Computed values

C-doped Σ3 (111)[1$\bar{1}$0] symmetric tilt grain boundary of fcc Ir, areal solute density 1/0.77 nm⁻² | DFT-r2SCAN (remark: this method missed its lab check) | segregation energy at the most stable site, relative to an interstitial site in bulk Ir (negative = favorable segregation): 0.02 eV